Simulation summary

We ran PBEsol+D3(BJ) on Na2S in P42/mnm and found that its electron effective mass is 0.30 m_e.
We ran GW (G0W0 from PBE) on trigonal GaAl5N6 (gallium aluminum nitride) in P3m1, No. 156 and found that its calculated band gap is 5.0 eV.
We ran PBE on trigonal B2NP in P3m1, No. 156 and found that its hole mass (harmonic mean over directions) is 0.326 m_e, its shear modulus (Hill average) is 184.1 GPa, its Young's modulus (Hill average) is 429.1 GPa, its elastic constant C11 is 441.8 GPa and its elastic constant C12 is 95.40 GPa.
When hcp cadmium metal is calculated with LDA, the density of states within about 0.2 eV of the Fermi level is 0.203 states/eV per atom and the mean Fermi velocity is 14.85 10⁵ m/s.
When SnGeSb2Te5 in Cm (+2% biaxial strain in the (010) plane) is calculated with PET-OMat-S (machine-learned potential), the volume is 35 Å³/atom.
When tetragonal Sr2NbSnO6 (strontium niobium tin oxide) in P4/mmm, No. 123 is calculated with TPSS (remark: doubtful: it includes the strain energy of another functional's geometry), the formation energy is -2.5 eV/atom.
We ran PBEsol on cubic RuCoNiAl intermetallic in F-43m, No. 216 and found that its lowest optical phonon at the zone centre (negative if imaginary) is 208.1 cm⁻¹.
When ScMg2Se3F in P-6m2 (+3% biaxial strain in the (0001) plane, other dimensions held) is calculated with PBEsol, the calculated smallest direct gap is 1.537 eV.
We ran PBE on trigonal CaCdZnS3 (calcium cadmium zinc sulfide) in P3m1, No. 156 (+1% biaxial strain in the (0001) plane) and found that its volume is 26 Å³/atom.
When tetragonal AlCu intermetallic in P4/nmm, No. 129 (on the lattice of NiCu) is calculated with PBE, the density of states within about 0.2 eV of the Fermi level is 0.338 states/eV per atom, the mean Fermi velocity is 8.377 10⁵ m/s, the Drude plasma energy (mean over directions) is 8.505 eV, the Drude plasma energy (in the basal plane) is 9.065 eV, the Drude plasma energy (along c) is 7.259 eV and the resistivity times mean free path, ρλ (mean over directions) is 6.911 10⁻¹⁶ Ω m².
We ran PBE on PtCoOSe in R3m (-3.6% biaxial strain in the (10-10) plane, other dimensions held) and found that its mean distance to the nearest neighbour is 2.021 Å, its shortest distance from O to its first shell of neighbours is 1.948 Å and its longest distance from O to its first shell of neighbours is 2.006 Å.
When CuInSSe in I212121 (-1.5% biaxial strain in the (001) plane) is calculated with MACE-MPA-0 (machine-learned potential), the energy relative to the unstrained cell is 1.910 meV/atom and the mean in-plane stress, positive in tension is -0.867 GPa.